{"compound": "Ba4MnPu3O12", "space_group": "Fmm2", "method": "r2SCAN", "density-of-states mass of conduction electrons [m_0]": 11, "electron effective density of states (Nc) at 300 K [per cm³]": 8.6e+20, "CB1–CB2 separation within the CBM spin channel [eV]": 0.07, "hole mass [m_0]": 5.9, "density-of-states mass m_d* for holes [m_0]": 8.5, "effective density of states in the valence band at 300 K [per cm³]": 6.2e+20}